Computed values

Crystal & Symmetry & observed & Functional & Result \\
\hline
Ba$_{4}$MgSn$_{3}$O$_{12}$ & Im$\bar{3}$m, cubic & - & r²SCAN & interband ε2 (0.5 eV) 6.6; interband ε2 (0.75 eV) 3.7; interband ε2 (1 eV) 2.8; interband ε2 (1.25 eV) 0.88; interband ε2 (1.5 eV) 0.95; interband ε2 (2 eV) 0.28 \\
Hf4Ni2SbAs & Pm & - & r²SCAN & mean Bader charge (Hf) 1.48 e; mean Bader charge (Ni) -1.50 e; mean Bader charge (Sb) -1.36 e; mean Bader charge (As) -1.57 e \\
KBe2H5 & C2 & - & r²SCAN & electron effective mass 0.74 m_e \\
Ni$_{8}$AlGe$_{2}$ & Immm, orthorhombic & - & r²SCAN & states at the Fermi level 0.51 per eV per atom \\
In$_{8}$Sn$_{3}$ & C2/m, monoclinic & - & r²SCAN & width of hyperbolic range 0.00 eV; mean interband ε2 from 800 to 2500 nm 52 \\
Mg$_{5}$Ga$_{4}$ & C2/m, monoclinic & - & r²SCAN & reflectance (450 nm) 75 %; reflectance (550 nm) 69 %; reflectance (633 nm) 63 %; reflectance (650 nm) 63 % \\
TlSrMnCl$_{6}$ & P$\bar{3}$, trigonal & - & r²SCAN+U+rVV10 & energy above hull 83 meV/atom; density 3.68 g/cm³; formation energy with spin-orbit coupling -1.726 eV/atom \\
AgTaS$_{2}$ & P6$_{3}$/mmc, hexagonal & - & r²SCAN & mean Bader basin volume (Ag) 22.3 Å³; mean Bader basin volume (Ta) 13.2 Å³; mean Bader basin volume (S) 20.1 Å³ \\
BaCuHg$_{2}$F$_{8}$ & P$\bar{1}$, triclinic & - & r²SCAN & electron density of states mass 0.56 m_e; effective density of conduction states at 300 K 1.1e+19 per cm³; distance to the next conduction band of its spin 0.46 eV; hole mass 29 m_e; hole density of states mass 16 m_e; effective density of valence states at 300 K 1.5e+21 per cm³ \\
AgCuTiSe$_{3}$ & P2$_{1}$/m, monoclinic & - & r²SCAN & energy above hull 46 meV/atom; cohesive energy 3.86 eV/atom; density 5.98 g/cm³ \\
TiV$_{5}$Pt$_{2}$ & P$\bar{4}$m2, tetragonal & - & r²SCAN & volume 14.0 Å³/atom \\
GdPoI & Pmmn, orthorhombic & - & HSE06 & calculated least direct gap 1.73 eV \\
MoMnFe & Imma, orthorhombic & - & r²SCAN & states at the Fermi level per eV per atom of its element (Mo 4d) 0.92; states at the Fermi level per eV per atom of its element (Mn 3d) 0.64; states at the Fermi level per eV per atom of its element (Fe 3d) 0.87 \\
Ba2Pt6BSb & R-3m & - & r²SCAN & calculated band gap with spin-orbit coupling 0.00 eV \\
La$_{2}$RhCu$_{4}$Ga$_{3}$ & P$\bar{4}$m2, tetragonal & - & r²SCAN & absorption of a small sphere in water (400 to 700 nm) 24 μm²/μm³; absorption of a small sphere in water (700 to 1350 nm) 4.8 μm²/μm³ \\
LaScCu2 & R-3m & - & r²SCAN & mean Bader basin volume (La) 24.9 Å³; mean Bader basin volume (Sc) 14.6 Å³; mean Bader basin volume (Cu) 23.9 Å³ \\
CaIrGe$_{2}$ & Cmcm, orthorhombic & - & r²SCAN & shear modulus 37.7 GPa; Young's modulus 97.2 GPa; Poisson ratio 0.29; density 8.24 g/cm³; hydrostatic bulk modulus 67.9 GPa; universal anisotropy index 1.5 \\
Ca(SH)Cl & C2/m, monoclinic & - & r²SCAN+rVV10 & field gradient Vzz (Ca) 1.27 ×10²¹ V/m²; field gradient's asymmetry (Ca) 0.09; quadrupole coupling size (Ca) 1.25 MHz; highest NQR line (Ca) 0.268 MHz; field gradient Vzz (H) 2.29 ×10²¹ V/m²; field gradient's asymmetry (H) 0.01 \\
Tl3YNp2Se6 & C2/m & - & r²SCAN+rVV10 & sizes of spin moments (with spin-orbit coupling, Np) 3.58 μB; net spin moment (with spin-orbit coupling) 7.75 μB per formula unit \\
TiMnSb & Pnma, orthorhombic & - & r²SCAN & states at Fermi level with spin-orbit coupling 0.29 per eV per atom \\
La2IrCuAs2O2 & P-4m2 & - & r²SCAN & nearest neighbours (La–O) 2.39 Å; nearest neighbours (Cu–As) 2.44 Å; nearest neighbours (Ir–As) 2.44 Å \\
Sc6MgZr3 & P21/m & - & r²SCAN & resistivity times mean free path along worst axis 65.1 ×10⁻¹⁶ Ω m²; spin polarisation of current -1 % \\
SrCdGeSe4 & Ama2 & band gap = 1.9 eV (orthorhombic) & r²SCAN+rVV10 & calculated band gap 1.79 eV \\
CaFe$_{2}$SiC & Cmcm, orthorhombic & - & r²SCAN & bulk modulus 115 GPa \\
Sc5TaRu6 & Cmmm & - & r²SCAN & mean Bader basin volume (Sc) 9.9 Å³; mean Bader basin volume (Ta) 14.0 Å³; mean Bader basin volume (Ru) 21.7 Å³ \\
CaPdCu$_{4}$ & P$\bar{6}$m2, hexagonal & - & r²SCAN & states at the Fermi level 0.30 per eV per atom \\
Tl$_{2}$Pb$_{2}$Te$_{3}$ & C2/m, monoclinic & - & r²SCAN + spin-orbit coupling & valence spin splitting 0.00 meV; valence spin splitting coefficient α 0.00 eV Å; conduction spin splitting 0.00 meV; conduction spin splitting coefficient α 0.00 eV Å \\
ZnCo$_{2}$F$_{6}$ & P$\bar{3}$1m, trigonal & - & r²SCAN+U & electron density of states mass 0.59 m_e; effective density of conduction states at 300 K 1.1e+19 per cm³; distance to the next conduction band of its spin 0.10 eV; hole mass 23 m_e; hole density of states mass 23 m_e; effective density of valence states at 300 K 2.8e+21 per cm³ \\
Zr2Nb4C3As3 & C2/c & - & r²SCAN & nearest neighbours (Nb–C) 2.25 Å; nearest neighbours (Zr–C) 2.32 Å; nearest neighbours (Nb–As) 2.69 Å \\
C$_{11}$H$_{16}$N$_{2}$O$_{6}$Zn & P1, triclinic & - & r²SCAN+rVV10 & mean Bader charge (N) -1.24 e; mean Bader charge (H) 0.23 e; mean Bader charge (Zn) 1.36 e; mean Bader charge (C) 0.46 e; mean Bader charge (O) -1.28 e \\
PaNp$_{4}$S$_{10}$ & I4/m, tetragonal & - & r²SCAN & magnetic moment 0.00 μB/atom \\
ScIn(BO$_{3}$)$_{2}$ & R$\bar{3}$, rhombohedral & - & r²SCAN & bulk modulus 175 GPa \\